Simulation summary

| formula | system | theory | remark | result |
|---|---|---|---|---|
| gas-phase dissociative electron attachment e⁻ + BMe2(NC4H8) → BMe2 + NC4H8⁻ | ligand: pyrrolidino | ωB97M-V//ωB97X-D3(BJ) | not checked against measurements | thermochemical threshold at 0 K 4.86 eV |
| a-InGaZnO4 cooled at a rate of 3 × 10¹² K/s | O atom (bonded to 1 In, 1 Ga and 1 Zn; 2.58 Å from the defect) at interstitial H (charge -1; as a hydroxyl; nearest metals Ga at 2.3 Å, Zn at 2.4 Å, Zn at 2.5 Å, Zn at 2.6 Å and In at 2.6 Å) | r²SCAN | not checked against measurements; a learned potential made the glass; it may ionize in a larger cell; metals trap two of the electrons, and in HSE06 such forms are almost never as stable as charge +1; without the cell's charged background, about 0.2 eV higher per unit of positive charge; with the core hole its sign may differ | initial-state O 1s binding energy relative to the average for oxygen in the defect-free film -0.24 eV; O 1s binding energy shift without final-state effects, relative to the same atom in the absence of the defect 0.05 eV |